Calculated properties

| Formula | Case | Theory | Remark | O 1s core-level binding energy shift relative to the O average in the defect-free film [eV] |
|---|---|---|---|---|
| a-In-Zn-O (cation ratio In:Zn = 1:3) | O atom (neighbours Zn at 1.88 Å (which has 3 O), Zn at 1.94 Å (3 O), Zn at 1.94 Å (4 O), Zn at 2.07 Å (5 O); 2.75 Å from the defect) at an O vacancy holding one H (charge +1; as H on metal; the missing O was bonded to 2 In and 1 Zn; nearest metals Zn at 1.8 Å, In at 2.1 Å, Zn at 2.7 Å, In at 2.7 Å and Zn at 2.9 Å) | HSE06 ΔSCF on r2SCAN geometries | not checked against measurements; a learned potential made the glass; includes a lasting rearrangement of the glass; without the cell's charged background, about 0.2 eV higher per unit of positive charge | 0.37 |